DFT results

## Mg2ZnRuO6 (R3)
r2SCAN meta-GGA results
modulus of rigidity: 50.7 GPa
elastic modulus: 136 GPa
Poisson ratio: 0.34
ρ_calc: 4.98 g/cc
bulk modulus (K): 143 GPa
universal anisotropy index (5G_V/GR + KV/KR − 6): 1.9

## NaBaLaCl6 (P-31c)
r2SCAN+rVV10 results
barycentre of the filled part of the Cl 3p band referenced to the valence band edge Ev: -0.77 eV

## LiBa2Si3 (Fddd)
r2SCAN meta-GGA results
ΔEf: -0.52 eV atom⁻¹

## Mg2CrPt9 (P4/mmm)
r2SCAN meta-GGA results
compression modulus: 213 GPa

## K3Tl5Br8 (R-3m)
r2SCAN+rVV10 results
barycentre of the filled part of the Br 4p band referenced to the valence band edge Ev: -2.10 eV

## K2Pt(CO3)2 (C2/m)
r2SCAN meta-GGA results
O 2p PDOS per atom integrated over occupied states: 4.7
barycentre of the filled part of the O 2p band referenced to the valence band edge Ev: -4.54 eV

## LaLuO3 (Pnma)
r2SCAN meta-GGA results
K/μ: 2.07
longitudinal sound velocity vL: 5.57 km s⁻¹
sound velocity vT (shear mode): 3.02 km s⁻¹
mean sound velocity vm: 3.37 km s⁻¹
T_Debye: 410 K
κph,min: 1.1 W/(m·K)

## SrMg2CrH8 (P-3m1)
r2SCAN meta-GGA results
imaginary part of the dielectric constant due to interband transitions at 3 eV: 1.3
imaginary part of the dielectric constant due to interband transitions at 5 eV: 3.2

## BaSrInSbO6 (F-43m)
r2SCAN meta-GGA results
absolute value of eQV_zz/h at the oxygen nucleus: 6.28 MHz
highest ν_NQR(O): 1.88 MHz

## KCuPu2Cl8 (P-1)
r2SCAN+rVV10 results
distance between the nearest copper and chlorine atoms: 2.11 angstrom
distance between the nearest plutonium and chlorine atoms: 2.77 angstrom
distance between the nearest potassium and chlorine atoms: 2.97 angstrom

## Tl2CeAcSe4 (P2/m)
r2SCAN+rVV10 shifted to the HSE06 gap results
n∞: 2.44
optical permittivity ε_opt: 5.96
refractive index at 589 nm: 2.57
birefringence Δn at long wavelengths: 0.002
Δn at 589 nm: 0.007
direct optical absorption onset E_onset at 1 μm⁻¹: 3.55 eV

## BaPtSi (P21/c)
r2SCAN meta-GGA results
Ba 5p PDOS per atom integrated over occupied states: 6.0
occupied Ba 5p band centre relative to EF: -13.83 eV
Pt 5d PDOS per atom integrated over occupied states: 9.1
occupied Pt 5d band centre relative to EF: -3.80 eV
Si 3p PDOS per atom integrated over occupied states: 3.3
occupied Si 3p band centre relative to EF: -2.79 eV